When a neutral Al antisite on the Ga site in ordered Ga₀.₅Al₀.₅As₀.₅Sb₀.₅ in R3m (28 atoms/cell) is calculated with PBEsol, the computed HOMO-LUMO gap is 0.000 eV. When an As substitutional on Si in Co₃NiSi₈ in Pm3̄m (1 in every 16 substituted) is calculated with PET-OMAD-S (machine-learned potential), the energy of substitution is 0.9 eV. We ran PBEsol on the (101̄0) surface plane of CoFe in R3̄m (d_slab = 4.3 Å) (remark: doubtful) and found that its magnetization M is 2.2 μB/atom. When the (11-20) surface of CdHgS2 in R3m (8.4 Å film) is calculated with HSE06, the computed minimum vertical band gap is 2.000 eV. We ran PET-OMat-S (machine-learned potential) on a neutral Mo antisite on the W site (site 1 of 2) in ordered W₀.₅Mo₀.₅S₀.₇₅Se₁.₂₅ in P3m1 (36-atom supercell, elemental reference states) (remark: doubtful: it includes the strain energy of another functional's geometry) and found that its formation energy is -0.3 eV. We ran PBEsol on the (11-20) surface of In2AlSb2As in P3m1 (8.9 Å film) and found that its electron affinity (EA) is 4.0 eV. When the (112̄0) surface plane of NiMoP₂ in P6₃/mmc (d_slab = 8.3 Å) is calculated with PBEsol, the nearest-neighbor distance averaged over all atoms is 2.259 Å, the slab thickness between the outermost nuclei is 6.784 Å and the minimum nearest-neighbour distance is 2.165 Å. We ran PBE on Sn substituting for P (5-fold site) in γ-P3N5 in Imm2 (1 in 12) and found that its computed widest DOS gap near the Fermi level EF is 2.511 eV and its computed HOMO-LUMO gap is 0.000 eV. Experimentally, P3N5 (amorphous) has an optical gap of 5.1 eV (film, approximate value). We ran PBE on ordered AlTa₀.₅Nb₀.₅O₄ in Cm (remark: doubtful) and found that its me* is 2.87 m₀. We ran r2SCAN on the (101) surface of La2Ni2In in P4/mbm (3.5 Å film) and found that its D(E) averaged from about 0.2 eV below to about 0.2 eV above EF is 0.832 states/eV per atom. When a Co substitutional on Ni in NiCO₃ in R3̄c (1 in every 8 substituted) is calculated with PBE (remark: doubtful), the computed HOMO-LUMO gap is 0.664 eV. We ran PBEsol on a film with its surfaces parallel to the (110) planes of Ta (thickness ~14 Å, W replacing the outermost Ta atoms) and found that its nearest-neighbor distance averaged over all atoms is 2.718 Å, its distance between the outermost atomic planes is 11.20 Å and its separation between a replacement atom and the closest atom in the rest of the thin film is 2.669 Å.